Computed values

| compound | case | functional | remark | mean effective coordination number of Sr | mean bond length of Sr [Å] | mean Bader charge of Sr [e] | shortest distance from Sr to O vacancy [Å] | mean change in the bond vectors far from the dopants [Å] |
|---|---|---|---|---|---|---|---|---|
| free-standing ZrO₂ slab (parent phase: monoclinic P21/c, orientation: (-111), cation layers: 6) | each face with 2 H₂O taken up, 1 Sr-for-Zr substitution plus 1 O vacancy per 44 Å² cell, dopants in the slab center | r2SCAN+rVV10 | not checked against measurements | 6.4 | 2.451 | 1.60 | 1.68 | 0.04 |